r²SCAN ΔSCF on r²SCAN+rVV10 geometries run on bare CoSi2(111), ending in a Si-Co-Si trilayer, C atom (in C6H18N3Sn; bonded to 3 H and N; one of 6 alike) of reacted Sn(NMe2)4 (split into C6H18N3Sn (on Co and Si) and C2H6N (on Si)), coverage 0.91 per nm² (remark: not checked against measurements; other products may be lower) finished: C 1s BE shift vs. C bonded to 3 H and N in Sn(NMe2)4(g) (WF of adsorbate-free surface added) = -0.11 eV, carbon 1s binding-energy shift due to initial-state effects, relative to C bonded to 3 H and N in an isolated TDMASn molecule, aligned to vacuum by adding the adsorbate-free slab's work function = 1.97 eV, final-state (screening) part of the C 1s shift (relative to C bonded to 3 H and N in gaseous Sn(NMe2)4, after adding the adsorbate-free surface's work function) = -2.08 eV
rev-vdW-DF2 run on reaction Ru(cod)(CO)3* + O* → Ru(CO)3* + cyclo[CH(O)CH2CH2CHCHCH2CH2CH]* on Ru(0001), cod: 1,5-cyclooctadiene (remark: this method puts whole depositions too far uphill; a ligand is bound by another atom than usual) finished: ΔE_rxn (species adsorbed separately) = 0.70 eV
LAK run on O_i in an m-HfO₂(010) stack with TiN(001) electrodes on both sides, inside the monoclinic HfO₂ film, 9.4 Å off the outer plane of electrode atoms at interface no. 1, 9.4×10¹³ defects per square centimeter (remark: one site in one model; the defect moves or rebonds away from this site) finished: defect charge state q at the Fermi level of the electrode = -2 e, change in the electrode's Bader electron count caused by the defect = -0.95, Bader charge on O = -1.41 e
r²SCAN+rVV10 run on bare Mo(110), reaction Mo(C6H6)2 → C12H11Mo* + H* (by C-H scission), 1.12 nm² cell (remark: this method missed its lab check on barriers; crowded by its periodic images; the adsorbed molecule has a nearly broken bond) finished: energy barrier with respect to the adsorbed state = 1.13 eV
r²SCAN+rVV10 run on freestanding (110)-oriented Hf₀.₅Zr₀.₅O₂ thin film 8 cation layers thick, cut from the ferroelectric orthorhombic Pca2_1 phase, [001] polar axis, Hf and Zr on alternating atomic planes, NH₃ adsorbed on both surfaces at 3 per 37 Å² each (remark: not checked against measurements) finished: average net cation charge from Bader analysis in cation layer 1 from the surface, mean of both surfaces = 2.63 e, average net cation charge from Bader analysis in cation layer 2 from the surface, mean of both surfaces = 2.66 e, average net cation charge from Bader analysis in cation layer 3 from the surface, mean of both surfaces = 2.67 e, average net cation charge from Bader analysis in cation layer 4 from the surface, mean of both surfaces = 2.67 e
transition-state theory on rev-vdW-DF2//r²SCAN+rVV10 run on amorphous HfO₂ surface with an OH density of 6.7 nm⁻², reaction [C2H5S]* + Hf(NMe2)4 → NMe2* + [C2H5S]Hf(NMe2)3 (Hf(NMe2)4 = tetrakis(dimethylamido)hafnium) at a full inhibitor layer of ethanethiol (bound by EtSH + OH* → C2H5S* + H2O; 3.3 per nm²), less one molecule per cell,, 1.19 nm² supercell, gas pressure 10 Pa (remark: not checked against measurements; an unconfirmed saddle; one patch of a glass that a learned potential made; with estimated vibrations) finished: base-10 logarithm of the unimolecular rate constant from the adsorbed state in s⁻¹ at 250 °C = 0.0
optB88-vdW//r²SCAN+rVV10 run on bare W(110), reaction [S]* + Hf(OiPr)4 → OiPr* + [S]Hf(OiPr)3* (Hf(OiPr)4 = tetraisopropoxohafnium) at a full inhibitor layer of butanethiol (bound by BuSH → C4H9* + S* + ½ H2; 2.7 per nm²), 1.48 nm² cell (remark: not checked against measurements; an unconfirmed saddle; its electronic state is in doubt) finished: energy barrier with respect to the adsorbed state = 0.93 eV
transition-state theory on rev-vdW-DF2//r²SCAN+rVV10 (no better than guessing on published processes) run on clean Ru(0001) surface versus an a-Al₂O₃ surface with 7.2 OH groups per nm², initial uptake of bis(ethylcyclopentadienyl)ruthenium after the inhibitor butanal (100 Pa; a layer with a one-molecule gap in each cell wherever it stays), precursor gas at 10 Pa (remark: this method missed its lab check on sticking probabilities; first steps on ideal surfaces, not a film's selectivity; one patch of a glass that a learned potential made; the slab has a lower form; this approach missed its lab check on selectivity; uptake on Al2O3 is rough; uptake on Ru(0001) may be too high) finished: base-10 logarithm of the uptake rate on Ru(0001) relative to Al₂O₃ at 150 °C = 18.4, base-10 logarithm of the uptake rate on Ru(0001) relative to Al₂O₃ at 250 °C = 15.5, base-10 logarithm of the uptake rate on Ru(0001) relative to Al₂O₃ at 350 °C = 13.3
PBE0-D3(BJ)/SMD//B3LYP-D4 with no outer waters and a literature proton hydration energy run on acid–base equilibrium [Pd(NH₃)₂(H₂O)₂]²⁺ ⇌ H⁺ + [Pd(NH₃)₂(OH)(H₂O)]⁺ in aqueous medium (remark: the same calculation in ωB97M-V/SMD missed its lab check; the method's mean absolute error on like measurements is 4.1 log units) finished: −log Ka at 25 °C = 5.0
B2GP-PLYP-D3(BJ)//ωB97X-D3(BJ) run on unimolecular decomposition of SnH₂(OH)(g) to SnH(OH)(g) and H(g) (remark: not checked against measurements) finished: bond dissociation energy D_0 = 1.39 eV
r²SCAN+rVV10 run on Ir single atom on pristine 1T-phase ZrS₂ monolayer, free-standing, relaxed adsorption geometry (remark: this method missed its lab check) finished: out-of-plane distance from the center plane of the sheet = 1.94 angstrom
r²SCAN on r²SCAN+rVV10 geometries run on clean (110) surface of RuAl, N atom (bonded to 2 C and Ti; N-C 1.45 Å, N-Ti 1.99 Å) of intact adsorbed Ti(NMe2)4, coverage = 1.00/nm2 (remark: the hole is probably overscreened in this small cell; a charge-transfer final state, so the main line may lie higher) finished: Bader charge of N with the core hole (hole charge included) = -1.17 e, ΔN_Bader of the adsorbate (core-hole state minus ground state, overestimates charge transfer) = 0.73
PBEsol on HSE06 geometries run on wurtzite GaN (space group P63mc), B on Ga's site next to interstitial N, charge +2, spin 1/2, about Cs symmetry, nucleus: N with 1 N at 1.39 Å and 2 Ga at 2.00 to 2.01 Å, 1.39 Å from the atom with the most spin, mean of 2 alike finished: ¹⁴N isotropic hyperfine coupling constant = 1.73 MHz, ¹⁴N dipolar HFCC A_dip (A∥ = A_iso + 2A_dip) = 6.61 MHz, ¹⁴N nuclear quadrupole coupling constant = 4.13 MHz, net unpaired spin inside the atomic Voronoi polyhedron = 0.125 electrons
rev-vdW-DF2 run on layer of adsorbed NH₃ on Si-terminated HfSi(210) (lattice parameters b < c < a), cell cross-section 1.07 nm^2 (remark: not checked against measurements) finished: average binding energy per adsorbate at 0.9 per nm², with negative meaning bound = -1.31 eV, average binding energy per adsorbate at 1.9 per nm², with negative meaning bound = -1.25 eV, average binding energy per adsorbate at 2.8 per nm², with negative meaning bound = -1.18 eV, average binding energy per adsorbate at 3.7 per nm², with negative meaning bound = -1.14 eV, average binding energy per adsorbate at 4.7 per nm², with negative meaning bound = -0.98 eV, average binding energy per adsorbate at 5.6 per nm², with negative meaning bound = -0.88 eV
r²SCAN+rVV10 run on glassy AlN, one N2 molecule, site of lowest insertion energy in one supercell, nearest atom of the unperturbed glass 2.49 Å from its center, tightest contact N–Al 2.07 Å, thermal motion neglected (remark: a learned potential made the glass; for the intact gas, which may also react with the glass; the gas is partly an ion, which semilocal DFT favours) finished: highest harmonic normal-mode frequency of the gas species with the glass network fixed = 2320 cm⁻¹, harmonic vibrational frequency of the guest's 2nd highest mode with the glass atoms frozen = 340 cm⁻¹, 3rd highest harmonic eigenfrequency of the guest with the glass immobilised = 290 cm⁻¹, 4th highest harmonic normal-mode frequency of the gas species with the glass network fixed = 250 cm⁻¹, 5th highest harmonic normal-mode frequency of the gas species with the glass network fixed = 230 cm⁻¹, 6th highest harmonic normal-mode frequency of the gas species with the glass network fixed = 160 cm⁻¹
HSE06 ΔSCF on r²SCAN+rVV10 geometries run on α-Al₂O₃ (0001) (hydroxylated, bridging OH: 15.3 nm⁻²), O atom (in C2H7OSi; bonded to H and Si; accepting an H bond from O, donating an H bond to O) of the adsorbed product of the step O-SiMe2(NMe2)* + H2O → O-SiMe2(OH)* + HNMe2 (earlier: SiMe2(NMe2)2 binds at O-H and loses NMe2 as HNMe2), coverage = 0.73/nm2 (remark: its lab check passed, but had no case like this; the product may have lower forms) finished: binding energy Eb of the oxygen 1s level with respect to the vacuum level of the surface without adsorbates (calibrated to one measured line) = 536.06 eV, ΔBE(O 1s) vs. the substrate peak = 1.90 eV